First-principles data

r2SCAN molecular dynamics run on clean Al(100), recoil ejection of Al from the surface, kick 25° from the outward normal at a random open azimuth to the Al atom, which has 8 Al-Al bonds to the surface and is outermost, 1.27 nm² cell at 0 K, one trajectory after a recoil of 5.666 eV finished: kinetic energy of the Al along the normal (at 9.88 fs) = 4.37 eV, kinetic energy of the Al along the normal (at 18.82 fs) = 3.99 eV, kinetic energy of the Al along the normal (at 28.19 fs) = 3.58 eV, kinetic energy of the Al along the normal (at 38.02 fs) = 3.11 eV, kinetic energy of the Al along the normal (at 50.18 fs) = 2.50 eV, kinetic energy of the Al along the normal (at 61.33 fs) = 1.97 eV